Computed values

compound  symmetry  theory  heat of formation [eV atom⁻¹]  expt.
KNb(BO$_3$)$_2$  R$\bar{3}$  r2SCAN+rVV10  -2.71  -
wurtzite AlP  P63mc  r2SCAN  -0.74  AlP (zincblende, F-43m): formation enthalpy -164.4 kJ/mol (298.15 K)